MACE-MPA-0 (machine-learned potential) run on scheelite-type PbWO4 [I4_1/a] finished: bulk modulus = 73 GPa [lab value: bulk modulus = 64 GPa (scheelite type, high-pressure unit-cell compression)]
optB88-vdW run on 4H-Ge [P63/mmc] finished: bulk modulus = 55 GPa [lab value: Ge (Fd-3m): bulk modulus = 77.2 GPa]
MACE-MPA-0 (machine-learned potential) run on Ni3Pb4 [C2/m] finished: bulk modulus = 70 GPa
DFT (PBEsol) run on Fe5Co3 [I4/mmm] finished: bulk modulus = 223 GPa
r2SCAN meta-GGA run on Li2CsAsI6 [R-3] finished: bulk modulus = 10 GPa
DFT (PBEsol) run on lithium tantalum oxide (LiTaO2) [P6_3/mmc] finished: bulk modulus = 173 GPa
PET-OMat-S (machine-learned potential) run on CsHP2MoO9 [P2_1/c] finished: bulk modulus = 20 GPa
PET-OMat-S (machine-learned potential) run on GaCoF6 [R-3] finished: bulk modulus = 33 GPa